Q: What does WC give for the (100) surface of Ti2Mo3 (space group C2/m) (12.7 Å film) (remark: doubtful: it includes the strain energy of another functional's geometry)?
A: The surface formation energy is 2.5 J/m2.

Task: estimate the LDA result for a sheet of zinc perrhenate (space group P-3m1) (2 layers).
Answer: calculated band gap 4.0 eV

Q: What does MACE-MPA-0 (machine-learned potential) give for neutral Au on the Ni site in Ni$_{4}$AuGa$_{3}$ (space group P4/mmm) (32-atom cell, from the pure elements)?
A: The formation energy E$_{f}$ is 1.0 eV.

Q: What does HSE06 give for RbTlAu$_{2}$I$_{4}$(001) (space group I222) (4.3 Å film)?
A: The surface formation energy is 0.0 J/m2.

Task: estimate the r²SCAN+rVV10 result for Sr2CoMoO6 (space group I4/m).
Answer: density of electronic states g(E) within roughly 0.4 eV on either side of the Fermi level 0.188 states/eV per atom, spin polarization near E$_{F}$ -97.19 % and highest spin magnetic moment among all atomic sites 2.690 μB

Task: estimate the r2SCAN result for Ti$_{6}$PdSn (space group Pm-3).
Answer: density of electronic states g(E) within roughly 0.4 eV on either side of the Fermi level 1.116 states/eV per atom

Task: estimate the LDA result for MgRuGa(110) (space group I4mm) (6.7 Å film) (remark: doubtful: it includes the strain energy of another functional's geometry).
Answer: surface formation energy 1.7 J/m2

Task: estimate the HSE06 result for Au$_{8}$Al (space group I4/mmm).
Answer: calculated band gap 0.0 eV